HfW₃Pd₄Si₄ (Pm)
functional: SevenNet-0 (machine-learned potential)
bulk modulus: 202 GPa

MgHgS2 (Pmn21)
functional: GGA-PBEsol
bulk modulus: 58 GPa

Mg₂TeS (Cm)
functional: HSE
bulk modulus: 45 GPa

TaSbO₅ (Pmc2₁)
functional: MACE-MPA-0+D3(BJ) (machine-learned potential)
remark: doubtful
bulk modulus: 189 GPa

W₆Mo₃Cr₃C₇N₅ (P1)
functional: PET-OMat-S (machine-learned potential)
bulk modulus: 352 GPa

full-Heusler TiRu₂Si
functional: GGA-PBEsol
bulk modulus: 267 GPa

Nb₅Pt (P1̄)
functional: GGA-PBEsol
bulk modulus: 206 GPa

cadmium metastannate (P2₁/m)
functional: MACE-MPA-0 (machine-learned potential)
bulk modulus: 96 GPa
experiment: CdSnO3 (phase not stated): bulk modulus = 185 GPa

Tl₃Sb₂AsTe₆ (C2/m)
functional: SevenNet-l3i5 (machine-learned potential)
bulk modulus: 28 GPa

La₅PAs₄ (Immm)
functional: GGA-PBEsol
bulk modulus: 72 GPa

Ag₂GeS₂Se (Cmc2₁)
functional: PET-OMat-S (machine-learned potential)
bulk modulus: 49 GPa

Nb₃Si₅C₈ (P3m1)
functional: PET-MAD-S 1.6 (machine-learned potential)
bulk modulus: 201 GPa

Ga₃Al₂As₃Sb₂ (Cm)
functional: PET-MAD-S 1.6 (machine-learned potential)
bulk modulus: 60 GPa

MoRu₅Co (P3m1)
functional: r²SCAN
remark: doubtful
bulk modulus: 293 GPa

NaAgC₂ (P4/mmm)
functional: HSE
bulk modulus: 38 GPa

YScPd₂ (Fm3̄m)
functional: GGA-PBEsol
bulk modulus: 110 GPa

Mn₃CuFe₂Ge₆ (C2/m)
functional: PET-OMat-S (machine-learned potential)
bulk modulus: 127 GPa

Ta₂VNi₆Zn₃ (Cmmm)
functional: PET-OMat-S (machine-learned potential)
bulk modulus: 169 GPa

AgCu15Al4 (P4/mmm)
functional: HSE
bulk modulus: 126 GPa

Cd₂Ir₂AlSn₃ (Cm)
functional: PET-MAD-S 1.6 (machine-learned potential)
bulk modulus: 101 GPa

Ti₄Co₂Al₅ (P2/m)
functional: MACE-MPA-0 (machine-learned potential)
bulk modulus: 122 GPa

Ga₆AlN₇ (R3m)
functional: GFN1-xTB (tight binding)
bulk modulus: 98 GPa

Fe₅Sb₄ (I4/m)
functional: GGA-PBEsol
bulk modulus: 94 GPa

Pt₂AgTe₃ (P3̄m1)
functional: MACE-MPA-0 (machine-learned potential)
bulk modulus: 51 GPa